Computed values

baddeleyite (ZrO2), La_Zr–F_O center, charge +1, spin 1/2, on the O site with 3 Zr at a mean 2.09 Å, about C1 symmetry, nucleus: Zr with 7 O at 2.02 to 2.37 Å, 2.12 Å from the atom with the most spin | PBEsol on HSE06 geometries (remark: a lower, rearranged state exists; the isotropic part lacks core polarization) | ⁹¹Zr anisotropic hyperfine coupling constant b (A∥ = a + 2b) -1.56 MHz
ZrHfO4 (Pc, monoclinic), W_Hf–Al_Hf center, polar orthorhombic phase, Hf and Zr in alternate (001) planes, charge -2, spin 3/2, about C1 symmetry, nucleus: Zr with 7 O at 2.04 to 2.24 Å, 3.39 Å from the atom with the most spin | r2SCAN on HSE06 geometries (remark: hardly checked against measurements for such a metal; the isotropic part lacks core polarization; in a test radical the isotropic part was over 25% off the all-electron value) | ⁹¹Zr anisotropic hyperfine coupling constant b (A∥ = a + 2b) 0.28 MHz